When BeHg2PbS4 (P-42m) is calculated with HSE06, the median optical transition energy is 5.378 eV.

When Ag4TiTe4 (No. 121) is calculated with r2SCAN, the median optical transition energy is 3.063 eV.

When CsRbLiSb (No. 11) is calculated with HSE06, the median optical transition energy is 3.361 eV.

We ran rev-vdW-DF2 on AgGaP2S6 (C2) and found that its median optical transition energy is 5.042 eV.

We ran PBEsol on cadmium niobate (Cd2Nb2O7) (No. 12) and found that its median optical transition energy is 7.338 eV.

When InSb2O4Cl (No. 123) is calculated with PBEsol, the median optical transition energy is 5.733 eV.

When MgYGaS4 (No. 74) is calculated with r2SCAN, the median optical transition energy is 6.386 eV.

We ran PBEsol on GaAl2N3 (No. 9) and found that its median optical transition energy is 7.920 eV.

When disilicon dinitride oxide (Si2N2O) (No. 36) is calculated with LAK, the median optical transition energy is 12.08 eV.

When SiSbTe3 (No. 148) is calculated with r²SCAN+D3(BJ), the median optical transition energy is 2.682 eV.

We ran r2SCAN on Ba2Sr2CuAgSb2 (P-4m2) and found that its median optical transition energy is 0.980 eV and its mixing energy relative to BaSrAgSb and BaSrCuSb in the F-43m structure is 0.565 meV per atom.

When Al3GaGe2O10 (Pnn2) is calculated with HSE06, the median optical transition energy is 13.52 eV.